{"formula": "Cd3Zn2Se2Te3", "sg": "#44", "case": "(100) slab, 6.5 Å film", "xc": "HSE06", "computed direct band gap [eV]": 2.075}
{"formula": "Co2Ge", "sg": "P4/nmm", "xc": "r2SCAN+rVV10", "total magnetic moment per atom [μ_B/atom]": 0.80}
{"formula": "AuAgIn", "sg": "I4mm", "xc": "MACE-MPA-0 (machine-learned potential)", "bulk modulus B_0 [GPa]": 78}
{"formula": "Ti2Ge", "sg": "P31m", "case": "Si substituting for Ge (site 1 of 2), 1 in 9", "xc": "PBEsol", "near-Fermi-level density of states (DOS, window half-width ≈ 0.4 eV) [states/eV per atom]": 0.716}
{"formula": "Zr6C5", "sg": "#12", "xc": "PBEsol", "Debye temperature from elastic wave velocities [K]": 648.6}
{"formula": "BaPtIn3", "sg": "#129", "case": "neutral native indium interstitial (In_i), 30-atom cell, from the pure elements", "xc": "rMS-RPBEl", "remark": "doubtful: it includes the strain energy of another functional's geometry", "formation enthalpy [eV]": 1.22}
{"formula": "Ba3Zn2Sn2", "sg": "C2/m", "case": "Al substituting for Zn, 1 in 8", "xc": "PET-OMAD-S (machine-learned potential)", "energy of substitution [eV]": 0.05}
{"formula": "Hf2ZrTiN4", "sg": "#123", "xc": "r2SCAN", "near-Fermi-level density of states (DOS, window half-width ≈ 0.4 eV) [states/eV per atom]": 0.374}
{"formula": "Mg2La3Au3Sn", "sg": "#38", "case": "(010) slab, 13.1 Å film", "xc": "r2SCAN", "avg. NN distance r_NN [angstrom]": 2.955, "film thickness measured between the outermost atomic centers [angstrom]": 11.48, "minimum interatomic distance [angstrom]": 2.798}
{"formula": "Sc3InAl2N6", "sg": "#6", "case": "zirconium replacing scandium (Zr_Sc) (site 2 of 3), 1 in 6", "xc": "HSE06", "computed largest eigenvalue gap in the neighborhood of the Fermi level [eV]": 1.841, "computed HOMO-LUMO energy gap ΔE_HL [eV]": 0.000}
{"formula": "MgZn2-type ScTc2", "case": "neutral vacancy on the scandium sublattice (V_Sc), 36-atom cell, Sc-rich", "xc": "r2SCAN", "formation enthalpy [eV]": 4.40}
{"formula": "CaTiO3", "sg": "Imma", "measured": "CaTiO3 (Pnma): band gap 3.49 eV", "xc": "HSE06", "computed largest eigenvalue gap in the neighborhood of the Fermi level [eV]": 3.761, "computed HOMO-LUMO energy gap ΔE_HL [eV]": 3.761}